## YZnSbO in P4/nmm, neutral Sb vacancy, 32-atom cell
DFT (r2SCAN) results
computed gap between the highest occupied and lowest unoccupied levels: 0.000 eV

## (100)-oriented TaNb₈ surface in I4/mmm, 9.8 Å film
DFT (LDA) results
WF: 3.35 eV